First-principles data

At the r2SCAN on HSE06 geometries level, the Ti–C complex (Ti_Hf–C_O) in o-HfO2 (Pca2_1, #29) (charge +1, spin 1/2, on the O site with 3 Hf at a mean 2.10 Å, about C1 symmetry, nucleus: Ti with 6 O at 1.92 to 2.20 Å and 1 C at 1.94 Å, part of the defect, 1.94 Å from the atom with the most spin) (remark: transition-metal guests' couplings missed their lab check; this charge is never the stable one; the electron may be partly the host's own; the orbital term is left out, and may be large; in a test radical the isotropic part was over 25% off the all-electron value) shows a ⁴⁷Ti anisotropic hyperfine coupling b (A∥ = a + 2b) of -3.72 MHz.